1. a shorted capacitor of tetragonal (P42/nmc) Hf0.5Zr0.5O2 (100) between Ni(001) electrodes, 8 cation planes thick, ordered alloy, clamped to the polar phase's lattice, pseudocubic indices, fourfold axis in the plane along the polar phase's long axis, fcc Ni strained to fit the film, abrupt single-domain model: r2SCAN+rVV10 (remark: not checked against measurements) ΔE vs. the same capacitor with a polar film 80 meV per formula unit, two-interface and field contribution to the energy versus the polar capacitor 0.16 J/m²
2. ZrO2(100) thin-film capacitor (tetragonal P42/nmc phase, Rh(110) electrodes, short-circuited), 8 cation planes thick, clamped to the polar phase's lattice, pseudocubic indices, fourfold axis in the plane along the polar phase's long axis, fcc Rh strained to fit the film, abrupt single-domain model: PBEsol with a finer k-mesh on r2SCAN+rVV10 geometries (remark: not checked against measurements) ΔE vs. the same capacitor with a polar film 49 meV per formula unit
3. a shorted capacitor of monoclinic (P21/c) Hf0.5Zr0.5O2 (001) between Ta-ended TaN(111) electrodes, 8 cation planes thick, ordered alloy, clamped to the polar phase's lattice, twofold axis a along the polar phase's long axis, rock-salt TaN strained to fit the film, abrupt single-domain model: LDA on r2SCAN+rVV10 geometries (remark: not checked against measurements; an electrode reconstructed in the reference capacitor) ΔE vs. the same capacitor with a polar film -43 meV per formula unit